Computed values

| formula | symmetry | theory | vacuum work function [eV] |
|---|---|---|---|
| Ta3C2(01-15) slab | R-3m | DFT (r2SCAN) | 4.01 |